Computed values

When ReO$_2$F [Imma, No. 74] is calculated with vdW-DF-cx, the formation energy from the elements is -1.78 eV per atom.